First-principles data

PET-MAD-S 1.6 (machine-learned potential) predicts that rhombohedral Ag3TiF7 in R3m, #160 has a bulk modulus K of 66 GPa.
HSE predicts that tetragonal RbMgAgTe2 in I-4m2, #119 (on the lattice of CsMgAgTe2) has a computed energy gap of 2.2 eV.
GGA-PBEsol predicts that monoclinic Si2SeO3 in C2, #5 has a polycrystalline transverse sound velocity of 3.063 km s⁻¹ and a ΘD (elastic) of 384.6 K.
PET-MAD-S 1.6 (machine-learned potential) gives monoclinic Rb2SrPb2Se4 in C2/m, #12 a mean atomic volume of 35 Å³ per atom.